- MnGa$_2$ in P$\bar{1}$, #2, (212) slab: r2SCAN E$_{vac}$ − E$_F$ 4.23 eV